{"compound": "aluminum nitride AlN", "system": "S_N-Zn_Al complex, charge 0", "method": "r2SCAN meta-GGA", "Al Bader charge averaged over 2 atoms located 3.8 Å from the center of the defect [e]": 2.41, "Bader partial charge q on one nitrogen atom lying 3.9 Å from the defect center [e]": -2.41, "Bader partial charge q on one nitrogen atom lying 5.4 Å from the defect center [e]": -2.42}
{"compound": "rhombohedral perovskite LaAlO3", "system": "N_O-Si_Al complex, charge 0, atom: Al with 5 O at 1.91 to 1.94 Å and 1 N at 1.95 Å, 2.0 Å from the defect", "method": "r2SCAN meta-GGA", "ground-state Bader charge of Al [e]": 2.51, "Δq_Bader(Al) relative to the pristine bulk [e]": -0.01}
{"compound": "clean m-HfO2(001)", "system": "Al atom (bonded to O and 2 C, and to O of the surface) of intact adsorbed AlMe2(OiPr), coverage 0.95 per nm²", "method": "r2SCAN on r2SCAN+rVV10 geometries", "remark": "the surface is metastable, as it has a lower form; at best metastable, as a reacted form is lower; a bond of the surface opens", "Bader charge on Al in the ground state [e]": 2.37, "final-state Bader charge of Al, including the core-hole charge [e]": 2.57, "Bader electrons gained by the adsorbate upon core-hole creation (overestimates the charge transfer)": 0.22}
{"compound": "amorphous SiO2 between TiN(001) electrodes with 1.7 more O per nm²", "system": "added Al atom (bonded to 2 O at 1.79 to 1.82 Å and 1 Ti at 2.99 Å; 2.0 Å into the amorphous SiO2 from the electrode's outer plane) at Al on N's site (2.0 Å into the amorphous SiO2 from the electrode's outer plane) in a stack", "method": "r2SCAN meta-GGA", "remark": "one small model of the interface; atoms move off their sites", "Bader charge on Al in the ground state [e]": 0.90, "number of extra electrons on the core-ionised atom in bands within approximately 1 eV of the Fermi level": 0.06}
{"compound": "pristine aluminum (111) substrate", "system": "Al atom (in AlCl2; bonded to 2 Cl, and to 2 Al of the surface) of the adsorbed product of the step AlCl3 → AlCl2* + Cl*, coverage 0.91 per nm²", "method": "r2SCAN on r2SCAN+rVV10 geometries", "remark": "the product may have lower forms", "Bader charge on Al in the ground state [e]": 1.17, "final-state Bader charge of Al, including the core-hole charge [e]": 0.39, "Bader electrons gained by the adsorbate upon core-hole creation (overestimates the charge transfer)": 1.57}
{"compound": "niobium boride NbB2", "space_group": "No. 191", "system": "Al diffusing by the vacancy mechanism, on Nb's site, paired with a vacancy of Nb", "method": "r2SCAN meta-GGA", "q_Bader(Al) at the transition state [e]": 2.24, "μ(Al) at the transition state [Bohr magnetons]": 0, "saddle-point relaxation volume [Å3]": 1.1, "minimum Al-B distance at the transition state [Å]": 2.22, "minimum Al-Nb distance at the transition state [Å]": 2.48}
{"compound": "Al2O3(0001) (α phase, clean surface)", "system": "Al atom (bonded to C and 2 Cl, and to 3 O of the surface) of intact adsorbed AlMeCl2, coverage 0.73 per nm²", "method": "r2SCAN on r2SCAN+rVV10 geometries", "Bader charge on Al in the ground state [e]": 2.46, "final-state Bader charge of Al, including the core-hole charge [e]": 2.64, "Bader electrons gained by the adsorbate upon core-hole creation (overestimates the charge transfer)": 0.32}
{"compound": "a-Si2N2O whose surface holds 1.7 NH2, 3.4 OH and 3.4 NH per nm²", "system": "Al atom (bonded to 3 Cl, and to O of the surface) of intact adsorbed AlCl3, coverage 0.85 per nm²", "method": "r2SCAN on r2SCAN+rVV10 geometries", "remark": "one small patch, and a learned potential made the glass; the surface is metastable, as it has a lower form; a bond of the surface opens", "Bader charge on Al in the ground state [e]": 2.42, "final-state Bader charge of Al, including the core-hole charge [e]": 2.67, "Bader electrons gained by the adsorbate upon core-hole creation (overestimates the charge transfer)": 0.16}